Simulation summary

Q: What does r2SCAN+rVV10 give for potassium sodium neptunium sulfide (K2Na2NpS4) in C2/m, no. 12?
A: The mean Bader basin volume (K) is 21.7 Å³, the mean Bader basin volume (Na) is 10.1 Å³, the mean Bader basin volume (Np) is 19.8 Å³ and the mean Bader basin volume (S) is 37.6 Å³.

Q: What does r2SCAN+rVV10 give for strontium lanthanum antimonide (SrLa4Sb5) in Immm, no. 71?
A: The interband ε2 (3 eV) is 9.7 and the interband ε2 (5 eV) is 8.9.

Q: What does r2SCAN give for C4H8Cl4N3O2P3 in Cc, no. 9?
A: The r2SCAN gap without the coupling is 4.72 eV.

Q: What does r2SCAN give for strontium rhodium zinc silicide (SrRhZnSi2) in I-4m2, no. 119?
A: The interband ε2 (0.5 eV) is 50, the interband ε2 (0.75 eV) is 36, the interband ε2 (1 eV) is 23, the interband ε2 (1.25 eV) is 14, the interband ε2 (1.5 eV) is 12 and the interband ε2 (2 eV) is 6.0.